## TiSi₂ [Fddd, #70], tin dopant on a titanium site, axes labelled so that c > b > a
LAK + defect scattering theory results
remark: not checked against measurements
residual resistivity in the dilute limit (averaged over directions): 34.8 μΩ cm per at.%

## an isolated pair of neutral Be and Hf atoms, lowest electronic state found, spin-unrestricted
scalar-relativistic r2SCAN results
net number of unpaired spins (0.45 Å apart): 0.00
net number of unpaired spins (0.5 Å apart): 0.00
net number of unpaired spins (0.6 Å apart): 0.00
net number of unpaired spins (0.7 Å apart): 0.00
net number of unpaired spins (0.8 Å apart): 0.00
net number of unpaired spins (0.9 Å apart): 0.00

## a-Si₃N₄ with an areal density of 4.3 per nm² for NH₂ and 4.3 per nm² for NH, reaction RuO4 → RuO4* (in which the surface's Si-N bond parts) at a full inhibitor layer of butylamine (bound by BuNH2 → C4H11N*; 1.7 per nm²), less one molecule per cell,, supercell area of 1.16 nm²
HSE06-D3(BJ)//r2SCAN+rVV10 results
remark: not checked against measurements; its edge-sharing tetrahedra may be unusually reactive; one patch of a glass that a learned potential made; other bonds change too; the slab has a lower form
reaction energy (from the separated reactants to the adsorbed products): -1.12 eV

## HfCp(NMe2)3 adsorbed on Ir(111), with a quarter layer of O in fcc hollows (2×2), coverage 0.98 × 10¹⁴ cm⁻², molecular state
r2SCAN+rVV10 results
deformation energy of the surface: 0.36 eV
deformation energy of the adsorbate: 2.29 eV
interaction energy of the deformed adsorbate and surface: -5.01 eV
nonlocal dispersion term of the adsorption energy: -1.30 eV

## a 4-atom Mo cluster on hydroxylated α-Al2O3(0001), with 15.3 bridging OH per nm², unreacted with the surface
HSE06+D3(BJ)//r2SCAN+rVV10 results
remark: the same calculation in r2SCAN+rVV10 missed its lab check; the flat form isn't level
energy of the heaped or upright form less the flat-lying form: -0.04 eV

## clean (111) surface of rhodium, S atom (bonded to 2 O, and to 2 Rh of the surface) of intact adsorbed SO2, at a coverage of 1.01/nm²
PBEsol ΔSCF on r2SCAN+rVV10 geometries results
core-level S 2p3/2 binding energy (from the Fermi level, calibrated to one measured line): 164.94 eV

## Y₂Au₂In [P4/mbm, #127], cell and coordinates from the r²SCAN meta-GGA
LAK + Boltzmann transport with a constant mean free path results
remark: not checked against measurements
transverse orbital magnetoresistance Δρ/ρ (averaged over three axes, with field times mean free path at 100 T nm): 3.3 %
transverse orbital magnetoresistance Δρ/ρ (averaged over three axes, with field times mean free path at 1000 T nm): 60 %
longitudinal orbital magnetoresistance Δρ/ρ (averaged over three axes, with field times mean free path at 100 T nm): 2.2 %
longitudinal orbital magnetoresistance Δρ/ρ (averaged over three axes, with field times mean free path at 1000 T nm): 22 %

## the reaction H2* → 2 H* on Mo(110) precovered with 12.5 CO per nm², 1.12 nm² cell
rev-vdW-DF2 results
remark: not checked against measurements
reaction energy (each species adsorbed separately): -0.27 eV

## initially bare Si(100), with buckled dimers (p(2×2)), after adsorbing 6.8 Cl per nm², 1.18 nm² cell
r2SCAN+rVV10 results
remark: from a provisional projection
mean ICOHP of the intact back bonds to Si before the modification (surface Si bonded to 1 Cl of the added atoms): -5.59 eV
mean ICOHP of the intact back bonds to Si after the modification (surface Si bonded to 1 Cl of the added atoms): -5.29 eV

## gaseous MoCl2(PMe3)2⁺, quartet, cation of: dichlorobis(trimethylphosphine)molybdenum
r2SCAN-D4//ωB97X-D3(BJ) results
remark: a ground state's spin is unsure
electronic energy of the doublet relative to the quartet: 0.06 eV

## Ni–Ba pair (neutral atoms, isolated), head-on approach along the lowest potential curve found, at the stated c.m. energy
scalar-relativistic LDA results
remark: not checked against measurements
distance of closest approach (at 1 eV): 1.670 Å
distance of closest approach (at 3 eV): 1.612 Å
distance of closest approach (at 10 eV): 1.483 Å
distance of closest approach (at 30 eV): 1.303 Å
distance of closest approach (at 100 eV): 1.070 Å
distance of closest approach (at 300 eV): 0.860 Å

## In-site Al with added H close to the a-Al₂O₃/a-In₃GaZn₂O₈ interface, depth in a-Al₂O₃ = 0.1 Å, relative to interface 1
DFT (r2SCAN) results
remark: one site in one model; its depth differs with its charge; not checked against measurements
binding energy (positive if bound) relative to a free H atom (charge +2 before and after): 4.16 eV

## shorted SrRuO₃(001)/PbTiO₃(001)/SrRuO₃(001) MFM stack (tetragonal P4mm ferroelectric, SrO electrode termination), 17 cation planes thick, ending in TiO2, cubic perovskite SrRuO3 strained to fit the film, abrupt single-domain model, with Hf in place of all the outermost cations at its top interface
r2SCAN+rVV10 results
remark: not checked against measurements; sensitive to spin; a band edge is near the Fermi level in r2SCAN+rVV10, so carriers may spill into the film; carriers spilled into the film in r2SCAN+rVV10, so barriers and fields reflect a pinned band edge, not the interface
difference between the polarities in the two interfaces' mean electron barrier (polarized up minus down): 0.60 eV

## N_O in amorphous In-Ga-Zn-O (In:Ga:Zn = 2:1:1), where the host O had one 1.98 Å bond to Zn and three bonds to In of 2.07, 2.15 and 2.28 Å
DFT (r2SCAN) results
remark: a learned potential made the glass; not checked against measurements, and a related check on crystals missed; one site in one model
reaction energy of filling the O vacancy (negative if favourable) (from ½N2, charge 0 when empty and -1 when filled, Fermi level at the conduction band minimum): 1.38 eV
reaction energy of filling the O vacancy (negative if favourable) (from ½N2, charge +2 when empty and -1 when filled, Fermi level at the conduction band minimum): 1.41 eV

## the gas-phase ligand exchange BCl3 + Al(N(CH3)2)3 → BCl2N(CH3)2 + Al(N(CH3)2)2Cl
transition-state theory with Eckart tunneling on r2SCAN-D4//ωB97X-D3(BJ) results
remark: not checked against measurements; in ωB97M-V at 300 °C it's limited by collisions, so only an upper bound; overstated, as the saddle lies below the reactants; the pair may be trapped as a complex
log10 of the rate constant in cm³ molecule⁻¹ s⁻¹ (100 °C, high-pressure limit): -9.6
log10 of the rate constant in cm³ molecule⁻¹ s⁻¹ (200 °C, high-pressure limit): -9.5
log10 of the rate constant in cm³ molecule⁻¹ s⁻¹ (300 °C, high-pressure limit): -9.5
log10 of the rate constant in cm³ molecule⁻¹ s⁻¹ (400 °C, high-pressure limit): -9.4

## molecular N₂ trapped interstitially in an amorphous In/Ga/Zn oxide, In:Ga:Zn = 2:1:2, next to a void, where at charge 0 it settles as molecular N₂, one N forming a 2.59 Å bond to In and the other lacking metal bonds, Fermi level at the bottom of the conduction band, N₂ gas as the reference state
DD-PBE0 results
remark: a learned potential made the glass; not checked against measurements; without dispersion; one site in one model
formation energy (charge 0): 0.90 eV

## short-circuited Mo(110)/Pca2_1-Hf₀.₅Zr₀.₅O₂(001)/Mo(110) heterostructure, 8 cation layers, chemically ordered alloy, body-centered cubic Mo strained into lattice match with the film, sharp-interface monodomain model, P relative to Fm-3m fluorite, top-interface F excess of 1/2 per terminating cation, polarized from top to bottom
RPBE on r2SCAN+rVV10 geometries results
remark: not checked against measurements; includes any change in the interface's reconstruction
energy change from the stoichiometric interface (relative to F2 at 0 K, uncorrected): -3.55 eV per F added

## TiC [Fm3̄m, #225], (3 1 1) surface, 15.7 Å slab, cut between atomic planes 0.65 Å apart, with C outermost on one side and Ti on the other, reconstructed in a cell of 5.30 × 6.12 Å at 107°, on the side cut with Ti outermost, for the Ti atom 1.23 Å below the outermost atom
DFT (r2SCAN) results
remark: may depend on the slab's thickness; r2SCAN probably overstates the clean faces' magnetism
Bader charge: 1.68 e
shortest Ti-C distance: 2.047 Å
atomic magnetic moment: 0.15 μB

## dissociative electron capture by gaseous SnCl₃(NH₂) to give SnCl₂(NH₂) + Cl⁻
ωB97M-V//ωB97X-D3(BJ) results
remark: not checked against measurements
thermochemical threshold energy at 0 K: 0.03 eV

## zinc-blende GaP [F4̄3m, #216], phosphorus–gallium divacancy, charge -1, spin 1/2, about Cs symmetry, nucleus: P with 4 Ga at 2.33 to 2.38 Å, 2.33 Å from the atom with the most spin, mean of 2 alike
hybrid DFT (HSE06) results
remark: this charge is never the stable one; the isotropic part lacks core polarization
principal ³¹P hyperfine value (smallest in size): 15.5 MHz
principal ³¹P hyperfine value (middle in size): 17.7 MHz
principal ³¹P hyperfine value (largest in size): 44.4 MHz

## 4H-SiC, silicon self-interstitial, net magnetization 0 μB (q = +4), 1 μB (q = +3), metastable geometry for q = +4
hybrid DFT (HSE06) results
remark: one charge is never the lowest (negative U); an unsure charge correction; such values missed their lab check
emission width at 0 K (electron capture at charge +4): 0.37 eV

## hydroxylated monoclinic HfO2(-111), with 2.3 terminal OH and 2.3 bridging OH per nm², C atom (in C4H10O3P; bonded to 2 H and 2 C; one of 2 alike) of reacted BuPO3H2 (split into C4H10O3P (on Hf) and H (on O)), coverage 0.76 per nm²
HSE06 ΔSCF on r2SCAN+rVV10 geometries results
remark: its lab check passed, but had no case like this; other products may be lower
core-level C 1s binding energy (from the vacuum level of the adsorbate-free surface, calibrated to one measured line): 290.52 eV

## MoSi₂ [I4/mmm, #139], C11b-type structure, tensile axis [100], uniaxial stress state
DFT (r2SCAN) results
Young's modulus (at small strain): 384 GPa

## aqueous [FeF3(H2O)2]⁻, trigonal bipyramidal, quintet
ωB97M-V/SMD//B3LYP-D4 with no outer waters results
lowest Wiberg bond order from Fe to F: 0.21
highest Wiberg bond order from Fe to F: 0.28
Wiberg bond order from Fe to water: 0.12

## amorphous gallium zinc oxide (Ga:Zn = 1:2 in atomic ratio) with interstitial oxygen, site of a peroxide dumbbell at defect charge 0, one O lying 1.89 Å from Ga and 1.98 Å from Zn, its partner 1.96 and 1.98 Å from two Zn atoms
DFT (r2SCAN) results
remark: a learned potential made the glass; not checked against measurements, and a related check on crystals missed; one site in one model
transition level above valence band (0/-2): 0.55 eV

## gaseous SnCl3⁺, singlet, cation of: tin trichloride
ωB97X-D3(BJ) results
Sn-Cl distance (center to ligand): 2.215 Å
Cl-Sn-Cl angle: 120 degrees

## a parallel bilayer of PtSe2 on HfSe2 midway between AbC AbC and AbC BcA stacking, sites lettered from the bottom, anions in capitals, strained to a common lattice
rev-vdW-DF2 results
remark: not checked against measurements
electrostatic potential step (vacuum above minus below): -23.2 mV

## Br–Nb pair (neutral atoms, isolated), head-on approach along the lowest potential curve found, at the stated c.m. energy
scalar-relativistic r2SCAN results
remark: not checked against measurements
distance of closest approach (at 1 eV): 1.857 Å
distance of closest approach (at 3 eV): 1.788 Å
distance of closest approach (at 10 eV): 1.633 Å
distance of closest approach (at 30 eV): 1.420 Å
distance of closest approach (at 100 eV): 1.143 Å
distance of closest approach (at 300 eV): 0.881 Å

## a-SiO₂ (4.1 OH/nm²), reaction O-H* + Ru(EtCp)2 → O-Ru(EtCp)* + EtCpH (Ru(EtCp)2 = bis(ethylcyclopentadienyl)ruthenium) at a full inhibitor layer of butyl(dimethylamino)dimethylsilane (bound by SiMe2(nBu)(NMe2) + H* → SiC6H15* + C2H7N; 2.1 per nm²), supercell area of 1.45 nm²
HSE06-D3(BJ)//r2SCAN+rVV10 results
remark: not checked against measurements; one patch of a glass that a learned potential made; the separated products may be too high; the slab has a lower form
reaction energy (from the separated reactants to the separated products): 2.36 eV

## AlH3(NMe3) adsorbed on Ru(0001), with a quarter layer of O in hcp hollows (2×2), coverage 0.99 per nm², reacted: split into AlC3H11N (on O and Ru) and H (on Ru), 1 Al-H bond opened
r2SCAN+rVV10 results
remark: not checked against measurements; other products may be lower
reactive adsorption energy from the gas (negative if exothermic): -4.21 eV

## NH2 adsorbed on bare β-Mo2N(001), coverage 0.69 per nm², intact
vdW-DF2 results
remark: the same calculation in r2SCAN+rVV10 missed its lab check; the surface is metastable, as it has a lower form
adsorption energy (negative if bound): -3.17 eV

## the reaction TaF4* → TaF3* + F* on N-terminated ε-TaN(10-11)
harmonic transition-state theory on optB88-vdW//rev-vdW-DF2 results
remark: the same calculation in rev-vdW-DF2 missed its lab check on barriers
log10 of the forward rate constant in s⁻¹ (200 °C): 8.5
log10 of the forward rate constant in s⁻¹ (300 °C): 9.4
log10 of the forward rate constant in s⁻¹ (400 °C): 10.0
log10 of the backward rate constant in s⁻¹ (300 °C, per site at unit coverages): 3.9